Computed values

FrRbNaSb (No. 164) | r²SCAN+SOC | valence-band spin-splitting energy: 0.00 meV | valence-band spin-splitting coefficient α: 0.00 eV Å | spin splitting of the conduction band: 0.00 meV | spin-splitting coefficient α for conduction electrons: 0.00 eV Å
AlZr₃N₂ (No. 194) | r2SCAN meta-GGA (remark: metallic, and in good metals electrons carry most of the heat) | bulk/shear modulus ratio: 1.44 | compressional wave velocity: 7.47 km/s | speed of sound (transverse waves): 4.49 km/s | average elastic wave velocity vm: 4.96 km/s | Debye temperature: 600 K | minimum lattice thermal conductivity: 1.5 W/m·K
MnFePd4Ga2 (P4/mmm) | r2SCAN meta-GGA | magnetization M: 0.99 Bohr magnetons per atom
RbWCl₆ (No. 15) | r²SCAN+U+rVV10 | electron effective mass along the a axis: 2.0 m0 | effective electron mass in the b direction: 4.8 m0
WPt₂Cu (No. 123) | r2SCAN meta-GGA | shear elastic modulus: 112 GPa | Young's modulus (Y): 291 GPa | Poisson coefficient: 0.31 | theoretical density: 18.4 g cm⁻³ | bulk modulus (K): 249 GPa | A^U: 0.64
LaCu₃S₃ (No. 162) | r2SCAN meta-GGA | formation energy relative to the convex hull: 38 meV atom⁻¹ | E_coh: 4.53 eV per atom | theoretical density: 5.37 g cm⁻³
Ti4Fe5Al (P4/mmm) | r2SCAN meta-GGA | mean Bader atomic volume of titanium: 9.3 Å³ | mean Bader atomic volume of iron: 16.2 Å³ | mean Bader atomic volume of aluminum: 6.4 Å³
Sc₅Zr₃ (No. 65) | r2SCAN meta-GGA | electronic DOS at the Fermi energy: 1.30 per eV per atom
MnPdAsO₆ (No. 15) | r²SCAN+U | formation energy relative to the convex hull: 46 meV atom⁻¹ | theoretical density: 6.06 g cm⁻³
Nb2RhIrSn2 (Pm) | r2SCAN meta-GGA | Rh–Sn nearest-neighbor distance: 2.66 Å | Nb–Ir nearest-neighbor distance: 2.67 Å | Nb–Rh nearest-neighbor distance: 2.67 Å | Ir–Sn nearest-neighbor distance: 2.68 Å
Ba₄N₂HCl (No. 166) | r²SCAN+rVV10 | bulk modulus B: 41 GPa
Sr₂CaAuN (No. 123) | r²SCAN+rVV10 | heat of formation: -0.71 eV per atom